Formula; System; Functional; Remark; Minimum non-bonding separation of adsorbate C from surface S [Å]; Largest C-O bond length change upon adsorption [Å]
CO adsorbate on zinc-blende ZnS(110) carrying one H2S per outermost Zn, a third of them dissociated (SH + H); molecular adsorption, coverage 0.82 nm⁻²; r²SCAN+rVV10; the surface is metastable, as it has a lower form; 3.49; 0.000